According to PBEsol+DMFT, ZrCoSi (space group Cmcm) has a largest lasting moment of a d shell in the paramagnet of 0.081 μB, a largest instantaneous moment of a d shell of 1.408 μB and a mass enhancement of the quasiparticles of 1.194.
According to PBEsol+DMFT, a neutral Rb vacancy in tetragonal Cl<sub>3</sub>CuRb (space group I4/mmm) (40-atom supercell) has a largest lasting moment of a d shell in the paramagnet of 0.105 μB and a largest instantaneous moment of a d shell of 0.870 μB.
According to PBEsol+DMFT, hexagonal GeMn<sub>3</sub>Sc<sub>2</sub> (space group P6<sub>3</sub>/mmc) has a largest lasting moment of a d shell in the paramagnet of 0.545 μB, a largest instantaneous moment of a d shell of 2.115 μB and a mass enhancement of the quasiparticles of 1.527.
According to PBEsol+DMFT, La6RhTe2 (space group P-62m) has a largest lasting moment of a d shell in the paramagnet of 0.051 μB and a largest instantaneous moment of a d shell of 1.220 μB.
At the PBEsol+DMFT level, a (001) film of AgSnMnTe3 (about 9 Å thick (on the ordered crystal's own axes)) shows a largest lasting moment of a d shell in the paramagnet of 4.400 μB and a largest instantaneous moment of a d shell of 4.475 μB.
At the PBEsol+DMFT level, monoclinic Al<sub>2</sub>B<sub>4</sub>FeMn<sub>3</sub> (space group Cm) shows a largest lasting moment of a d shell in the paramagnet of 0.773 μB, a largest instantaneous moment of a d shell of 1.967 μB and a mass enhancement of the quasiparticles of 1.944.
At the PBEsol+DMFT level, Ge replacing Si (site 2 of 3) in cubic Fe<sub>11</sub>Si<sub>5</sub> (space group Pm-3m) (1-in-10 replacement) shows a largest lasting moment of a d shell in the paramagnet of 2.354 μB and a largest instantaneous moment of a d shell of 2.613 μB.
At the PBEsol+DMFT level, SrMnO3 (space group Pm-3m) shows a largest lasting moment of a d shell in the paramagnet of 2.915 μB and a largest instantaneous moment of a d shell of 3.124 μB.